Calculated properties

According to RPBE//r2SCAN+rVV10, the etch step (*Si)3SiBr + Br(g) → (*Si)2SiBr2 + *Si• (Br• breaking the Si-Si back bond) on Si(111), with one H on each top Si atom (1.15 nm² cell) (remark: r2SCAN+rVV10 missed its lab check on barriers; a barrierless path may exist; its electronic state is in doubt; semilocal DFT tends to lower or remove radicals' barriers; the etchant has already bound at the start; the saddle may be that of another motion; without the halogen atom's spin-orbit coupling) has a transition-state energy vs. reactants at infinite separation of 0.08 eV.